Simulation summary

* RbBa2TaO5 in Immm, no. 71, +1.6% biaxial strain in the (010) plane: evGW0@PBEsol computed minimum direct band gap 4.741 eV